First-principles data

As1 Ga1 O6 Sn1 in P-31c / DFT (r2SCAN) / specific isochoric heat capacity cv at T = 298 K: 0.438 J/(g K)
SrYAgSe2S in Cmcm / DFT (r2SCAN) / specific isochoric heat capacity cv at T = 298 K: 0.302 J/(g K)
Ba1 Co1 O1 S1 in Cmcm / DFT (r2SCAN) / specific isochoric heat capacity cv at T = 298 K: 0.368 J/(g K)
Fe1 La3 S7 Si1 in P63 / DFT (r2SCAN) / specific isochoric heat capacity cv at T = 298 K: 0.374 J/(g K)
KV3O8 (potassium trivanadate) in P21/m / DFT (r2SCAN) / specific isochoric heat capacity cv at T = 298 K: 0.681 J/(g K)
Ca4BiSbO in I4mm / r²SCAN+rVV10 / specific isochoric heat capacity cv at T = 298 K: 0.322 J/(g K)
Co(VO)2(PO4)2·4H2O in P-1 / r²SCAN+U / specific isochoric heat capacity cv at T = 298 K: 0.828 J/(g K)
ZnAlSbTe in R3m / r²SCAN+rVV10 / specific isochoric heat capacity cv at T = 298 K: 0.273 J/(g K)
Sc3BO6 in Cmc21 / DFT (r2SCAN) / specific isochoric heat capacity cv at T = 298 K: 0.701 J/(g K)
O6 Sc1 Ti2 V1 in P1 / r²SCAN+U / specific isochoric heat capacity cv at T = 298 K: 0.659 J/(g K)
chalcocyanite (copper sulfate) / DFT (r2SCAN) / specific isochoric heat capacity cv at T = 298 K: 0.613 J/(g K)
Ca3 O8 Ta2 in Cmce / DFT (r2SCAN) / specific isochoric heat capacity cv at T = 298 K: 0.411 J/(g K)
Be8 Na6 O11 in P-1 / DFT (r2SCAN) / specific isochoric heat capacity cv at T = 298 K: 1.06 J/(g K)
Ba1 La2 O5 Zn1 in I4/mcm / DFT (r2SCAN) / specific isochoric heat capacity cv at T = 298 K: 0.348 J/(g K)
Cr2 Mg1 O6 in Amm2 / r²SCAN+U / specific isochoric heat capacity cv at T = 298 K: 0.693 J/(g K)
F6 Mg1 Rh1 in R-3 / DFT (r2SCAN) / specific isochoric heat capacity cv at T = 298 K: 0.671 J/(g K)
O7 Si2 Ti1 Y1 in C2 / r²SCAN+U / specific isochoric heat capacity cv at T = 298 K: 0.602 J/(g K)
Au1 F6 Ni1 in R-3 / r²SCAN+U / specific isochoric heat capacity cv at T = 298 K: 0.454 J/(g K)
Ca1 P4 Sr2 in Fdd2 / r²SCAN+rVV10 / specific isochoric heat capacity cv at T = 298 K: 0.472 J/(g K)
scheelite-type yttrium arsenate / DFT (r2SCAN) / specific isochoric heat capacity cv at T = 298 K: 0.474 J/(g K)
AgAlS2 (silver aluminum sulfide) in R-3m / DFT (r2SCAN) / specific isochoric heat capacity cv at T = 298 K: 0.441 J/(g K)
Ag1 Al2 Cu1 O4 in P-6m2 / DFT (r2SCAN) / specific isochoric heat capacity cv at T = 298 K: 0.493 J/(g K)
Os1 Sb1 Se1 in P21/c / DFT (r2SCAN) / specific isochoric heat capacity cv at T = 298 K: 0.179 J/(g K)
MgInRhO4 in P4122 / DFT (r2SCAN) / specific isochoric heat capacity cv at T = 298 K: 0.426 J/(g K)